Simulation summary

Task: estimate the PBEsol result for the band of the rock of CH3 bonded to C (mixed with the skeletal bend at C bonded to two C and O; 8 modes per cell) at the reacting site after the step Si-H* + Ir(acac)3 → Si-Ir(acac)2* + Hacac on Si(100)-(2×1), with one H on each dimer atom (1.2 nm² cell) (remark: the product may have lower forms).
Answer: harmonic freq. (intensity-weighted avg.) 984 cm-1

Q: What does RPBE//r²SCAN+rVV10 give for the reaction Al* + 3 F* + Hdmae(g) → Al vacancy + AlF2(dmae)(g) + HF(g) (dmae = 2-dimethylaminoethoxide) at a top Al atom (originally bonded to 5 F) on 5-fold site of α-AlF3(01-12) (periodic surface cell, 1.92 nm² in area) (remark: r2SCAN+rVV10 missed its lab check on which materials etch)?
A: The net reaction energy per atom removed is 2.72 eV.

Q: What does TASK on r²SCAN+rVV10 geometries give for an MFM capacitor at 0 V (ferroelectric: Pca21 Hf0.5Zr0.5O2 (111), both electrodes: Rh (111)) (6 cation planes thick, ordered alloy, fcc Rh strained to fit the film, abrupt single-domain model, polarization counted from cubic fluorite, with 1/2 H added for each outermost cation at its top interface, polarized toward the top interface) (remark: not checked against measurements)?
A: The Δ(E_CBM − EF) at the top interface relative to the stoichiometric termination is 0.01 eV.

Task: estimate the HSE06 (partly with r²SCAN force constants) + T-matrix and Boltzmann transport result for Ir on In's site in bixbyite In2O3 (Ia-3) (S6-symmetric In site, charge +1, 1 unpaired electron, no free-carrier scattering) (remark: the same calculation in r2SCAN missed its lab check on dopants that give free carriers; the defect's scattering is probably a little low; leaves out scattering by the defect's spin or reorientation).
Answer: n_defect for a 10% reduction in κL at room temperature 2.3e+20 per cm³

Task: estimate the HSE06 ΔSCF on r²SCAN+rVV10 geometries result for a Ti atom (in Cl3Ti; bonded to 3 Cl, and to 2 O of the surface) of the adsorbed product of the step O-H* + TiCl4 → O-TiCl3* + HCl on hydroxylated wurtzite ZnO(10-10) (OH_t 3.0 nm⁻², OH_br 3.0 nm⁻², H2O 3.0 nm⁻²) (surface concentration Γ = 0.75 nm⁻²) (remark: its lab check passed, but had no case like this; its calibration, in a metal, may not carry over; the product may have lower forms; less sure, as electrons probably drifted into a level that the hole pulls down; less sure for a transition metal in a compound).
Answer: Ti 2p3/2 binding energy (referenced to the vacuum level of the adsorbate-free surface, calibrated to one measured line) 461.97 eV

Task: estimate the r2SCAN result for NiAl (Pm-3m) (uniaxial strain ⊥ (110), zero transverse strain).
Answer: separation of the nickel–aluminum neighbours most extended by the load at 0% applied tensile strain 2.477 Å, separation of the nickel–aluminum neighbours most extended by the load at 1.2% applied tensile strain 2.497 Å, separation of the nickel–aluminum neighbours most extended by the load at 3% applied tensile strain 2.527 Å, separation of the nickel–aluminum neighbours most extended by the load at 6% applied tensile strain 2.577 Å and separation of the nickel–aluminum neighbours most extended by the load at 9% applied tensile strain 2.628 Å

Q: What does DD-PBE0 on HSE06 geometries give for Ga on P's site in zinc-blende GaP (F-43m) (charge 0, spin 1, about C3v symmetry, nucleus: P with 4 Ga at 2.36 to 2.37 Å, 3.86 Å from the atom with the most spin, mean of 6 alike) (remark: the ground state is unsure; the isotropic part lacks core polarization)?
A: The isotropic hfcc a(³¹P) is 31.0 MHz and the axial hyperfine parameter b of phosphorus-31 (with A∥ = a + 2b) is 11.8 MHz.

Task: estimate the PBEsol on HSE06 geometries result for substitutional Ta on the Hf site paired with substitutional Al on the Hf site in ferroelectric orthorhombic HfO2 (charge -1, spin 1/2, about C1 symmetry, nucleus: Ta with 7 O at 1.97 to 2.33 Å, part of the defect and with the most spin) (remark: the electron may be partly the host's own).
Answer: local spin population from Voronoi analysis 0.604 electrons